We ran r²SCAN+rVV10 on the reaction O-H* + GaCl3 → O-GaCl2* + HCl on amorphous SiO2 with 4.1 OH per nm² (1.45 nm² cell) (remark: this method missed its lab check on barriers; one patch of a glass that a learned potential made; the reference surface relaxed to a lower form; the slab has a lower form) and found that its ΔE<sub>TS</sub> (vs. separated reactants) is -0.58 eV. We ran RPBE//r²SCAN+rVV10 on the reaction Si2Cl6 → Si(SiCl3)Cl2* + Cl* on bare Cu(111) (0.88 nm² cell) (remark: r2SCAN+rVV10 missed its lab check on barriers) and found that its ΔE<sub>TS</sub> (vs. separated reactants) is 1.99 eV. We ran rev-vdW-DF2//r²SCAN+rVV10 on the reaction Ru(PhEt)(Et-chd) → Ru(PhEt)* + Et-chd* (Ru(PhEt)(Et-chd) = (1-ethyl-1,4-cyclohexadiene)(ethylbenzene)ruthenium) at a full inhibitor layer of acetic acid (bound by AcOH → C2H3O2* + ½ H2; 5.6 per nm²) on pristine TiN(100) (1.78 nm² supercell) (remark: not checked against measurements; a structure isn't fully relaxed; from a constrained structure, not a true saddle) and found that its ΔE<sub>TS</sub> (vs. separated reactants) is 4.85 eV and its shift of the transition-state energy by the inhibitor, inhibited less uninhibited surface, each at its best site is 4.46 eV. When the reaction Ru(EtCp)2 → C14H17Ru* + H* (by C-H scission; Ru(EtCp)2 = bis(ethylcyclopentadienyl)ruthenium) at a full inhibitor layer of butanethiol (bound by BuSH → C4H9* + S* + ½ H2; 2.7 per nm²) on clean tungsten (110) surface (1.48 nm² supercell) is calculated with rev-vdW-DF2//r²SCAN+rVV10 (remark: not checked against measurements; an unconfirmed saddle; the inhibitors move aside, over an unknown barrier), the ΔE<sub>TS</sub> (vs. separated reactants) is 0.78 eV, the activation barrier from the adsorbed state is 1.60 eV and the shift of the transition-state energy by the inhibitor, inhibited less uninhibited surface, each at its best site is 4.24 eV.